{"formula": "hexagonal TaS2", "sg": "P63/mmc", "xc": "r2SCAN meta-GGA", "theoretical density [g cm⁻³]": 6.61, "energy of cohesion [eV atom⁻¹]": 5.82, "density of states at the Fermi energy [per eV per atom]": 0.548, "experiment": "density 6.86 g/cm³ (hexagonal); TaS2 (phase not stated): cohesive energy 5.87 eV per atom"}
{"formula": "SrIrPb3", "sg": "I4mm", "xc": "linear response in PBEsol", "electron-phonon coupling strength": 0.43}
{"formula": "orthorhombic InGaS3", "sg": "Cmc21", "xc": "r2SCAN+rVV10", "CBM effective mass [m₀]": 0.26}
{"formula": "Ra2SrHf3O9", "sg": "P21/c", "xc": "G₀W₀@r2SCAN", "lowest direct QP gap from one-shot GW starting from r2SCAN [eV]": 5.82, "energy difference between the lowest direct and fundamental quasiparticle gaps (G₀W₀, r²SCAN starting point) [eV]": 0.00}
{"formula": "In3Se3Cl", "sg": "P3m1", "xc": "HSE06+D3", "ΔEf [eV atom⁻¹]": -0.68}
{"formula": "LiBiO3", "sg": "R3c", "xc": "r2SCAN meta-GGA", "average volume per atom [Å³/atom]": 11.6}
{"formula": "rhombohedral NaNbMoB6", "sg": "R3m", "xc": "r2SCAN meta-GGA", "ΔEf [eV atom⁻¹]": -0.41}
{"formula": "hexagonal Sr3CrN3", "sg": "P63/m", "xc": "r2SCAN meta-GGA", "average volume per atom [Å³/atom]": 19.5}
{"formula": "PbS", "sg": "Pnma", "xc": "derived from perturbation theory for the dielectric response (r2SCAN)", "in-plane birefringence Δn": 0.119}
{"formula": "BiSbI4Cl2", "sg": "Cm", "xc": "r2SCAN+D4", "CBM effective mass [m₀]": 0.45}
{"formula": "AlZr2SiTe2", "sg": "P-4m2", "xc": "r2SCAN+rVV10", "theoretical density [g cm⁻³]": 6.36, "formation energy with respect to competing phases [meV per atom]": 64, "energy of cohesion [eV atom⁻¹]": 5.08, "density of states at the Fermi energy [per eV per atom]": 0.23}
{"formula": "rhombohedral Ni3InPbS2", "sg": "R-3m", "xc": "r2SCAN meta-GGA", "largest atomic magnetic moment [μB]": 0.26, "saturation magnetisation μ_0M_s [T]": 0.08, "magnitude of the spin polarization at the Fermi level [%]": 36, "energy gain of the FM state over the most stable alternative spin configuration [meV per magnetic atom]": 6}
{"formula": "monoclinic Ga3Te4Cl", "sg": "Cm", "xc": "r2SCAN+rVV10", "largest principal effective mass of holes [m₀]": 4.78, "energy separation to the next band at the valence band maximum [eV]": 1.57, "smallest splitting between the lowest and next conduction bands near the conduction band minimum [eV]": 0.50, "minimum VB1–VB2 splitting over states near the VBM [eV]": 1.19, "magnitude of the exchange splitting of the conduction band edge [eV]": 0.00, "depth of the highest opposite-spin valence state below the valence band maximum [eV]": 0.00}
{"formula": "monoclinic Pt2GeSiTe2", "sg": "P21", "xc": "r2SCAN meta-GGA", "theoretical density [g cm⁻³]": 10.16, "formation energy with respect to competing phases [meV per atom]": 50, "energy of cohesion [eV atom⁻¹]": 4.57}
{"formula": "orthorhombic Ti3B4", "sg": "Immm", "xc": "linear response in r2SCAN", "electron-phonon coupling strength": 0.22}
{"formula": "cubic YbTl3", "sg": "Pm-3m", "xc": "isotropic Eliashberg theory in PBEsol", "superconducting critical temperature Tc from the isotropic Eliashberg equations [K]": 0.3}
{"formula": "RbSrBi", "sg": "P4/nmm", "xc": "a fit to the RPA's screening (on r2SCAN's bands)", "range-separation parameter μ [Å⁻¹]": 1.02}
{"formula": "CoMoN2", "sg": "R3m", "xc": "r2SCAN meta-GGA", "largest atomic magnetic moment [μB]": 2.30, "saturation magnetisation μ_0M_s [T]": 0.00}
{"formula": "CaCoSi2", "sg": "Cmcm", "xc": "DFT (PBEsol)", "net magnetization [Bohr magnetons per atom]": 0.00}
{"formula": "monoclinic Be2Sb2O5", "sg": "C2/c", "xc": "r2SCAN meta-GGA", "remark": "without LO-TO splitting", "highest optical phonon frequency at Γ [cm⁻¹]": 950}
{"formula": "cubic Sc3AlO", "sg": "Pm-3m", "xc": "r2SCAN+rVV10", "elastic bulk modulus [GPa]": 112, "elastic shear modulus [GPa]": 72, "Young's modulus E [GPa]": 178}
{"formula": "LaPdGe2", "sg": "Cmcm", "xc": "PBEsol, at 300 K with vibrations", "mean atomic volume at T = 300 K from the PBEsol functional with lattice vibrations [Å³/atom]": 20.81}
{"formula": "hexagonal NaBeAs", "sg": "P-6m2", "xc": "r2SCAN+rVV10", "net magnetization [Bohr magnetons per atom]": 0.00}
{"formula": "trigonal KLiSiF6", "sg": "P312", "xc": "r2SCAN meta-GGA", "average volume per atom [Å³/atom]": 13.5}